DD-r²SCANH run on ScIn3Cr2O12 [Amm2] finished: onset of strong absorption (10 per μm) = 4.106 eV, reflectance at 589 nm = 14.98 %, refractive index at 589 nm = 2.263, extinction coefficient at 589 nm = 0.000, refractive index at 193 nm = 2.184, extinction coefficient at 193 nm = 1.238
r²SCAN run on Mg2TeSO8 [P-4m2] finished: onset of strong absorption (10 per μm) = 5.183 eV, reflectance at 589 nm = 3.213 %, refractive index at 589 nm = 1.437, extinction coefficient at 589 nm = 0.000, refractive index at 193 nm = 1.371, extinction coefficient at 193 nm = 0.021
r²SCAN run on β-beryllia finished: onset of strong absorption (10 per μm) = 8.803 eV, reflectance at 589 nm = 6.267 %, refractive index at 589 nm = 1.668, extinction coefficient at 589 nm = 0.000, refractive index at 193 nm = 1.795, extinction coefficient at 193 nm = 0.000; vs measured: BeO (phase not stated): refractive index = 1.73 (single crystal, median index)
HSE06 run on Ga2Ag2SSe3 [C2] finished: onset of strong absorption (10 per μm) = 3.086 eV, reflectance at 589 nm = 21.71 %, refractive index at 589 nm = 2.735, extinction coefficient at 589 nm = 0.149, refractive index at 193 nm = 2.300, extinction coefficient at 193 nm = 1.494